First-principles data

Task: estimate the PBE0 result for Ta₂La₅O₁₂ in No. 12.
Answer: net magnetization 0.00 Bohr magnetons per atom

Task: estimate the a search for hops corrected in HSE06 (with a learned potential, which alone relaxed some or all structures) result for RuZnLaSr₃O₈ in No. 38 (remark: here with no correction for the supercell's size).
Answer: HSE06 migration energy for vacancy-mediated O diffusion along the most favorable pathway 0.54 eV